Task: estimate the MACE-MPA-0 (machine-learned potential) result for Y8CoAg2 in C2/m (+0.75% uniaxial strain along [001]).
Answer: E_strained − E_unstrained 0.235 meV/atom and uniaxial tensile stress (negative in compression) 0.369 GPa

Q: What does r2SCAN give for NaBaTiBiO6 in F-43m?
A: The average electron effective mass is 0.35 mₑ.

Task: estimate the PBEsol result for InF3 in R-3c.
Answer: average electron effective mass 0.49 mₑ

Q: What does PET-OMAD-S (machine-learned potential) give for SrNbSb2 in R-3m?
A: The B_0 is 65 GPa.

Q: What does HSE06 give for LiMnO4 in Cmcm?
A: The calculated E_gap is 2.76 eV.

Task: estimate the HSE06 result for K2FeFCl4 in P4/mmm (remark: not the ground state).
Answer: calculated E_gap 2.76 eV

Task: estimate the HSE06 result for AuCuPS4 in I-4.
Answer: calculated E_gap 0.00 eV

Q: What does r2SCAN give for Ni5GeSi in P4/mmm (-1% biaxial strain in the (110) plane)?
A: The lattice constant a is 3.619 angstrom, the cell parameter along the c axis is 6.073 angstrom, the density ρ is 8.230 g/cm3, the nearest-neighbor distance averaged over all atoms is 2.318 angstrom, the smallest first-neighbour distance of nickel is 2.254 angstrom and the longest Ni bond length in the first coordination shell is 2.687 angstrom.